DFT results

Within r2SCAN, CaRh4P3 [P4/mmm] is found to have a bare conduction-electron plasma energy E_p of 3.47 eV, an energy of the lowest plasmon mode of 20.35 eV, a fraction of incident sunlight absorbed by an opaque specimen of 46 %, a T_lum (film thickness 10 nm) of 22 %, an energy width ΔE of the hyperbolic window of 0.00 eV and an absorptive part ε_2 of the interband dielectric function averaged from 800 to 2500 nm of 30.